Task: estimate the r2SCAN+rVV10 result for Pca2₁ HfO2 with 12.5% Eu on cation sites, compensated by vacancies on 3.12% of O sites (fully relaxed, single Hf28Eu4O62 SQS).
Answer: effective number of nearest neighbors of Eu 6.8, mean bond length at Eu sites 2.328 Å, effective number of nearest neighbors of Hf 6.5, mean bond length at Hf sites 2.125 Å, effective number of nearest neighbors of O 3.3 and mean bond length at O sites 2.139 Å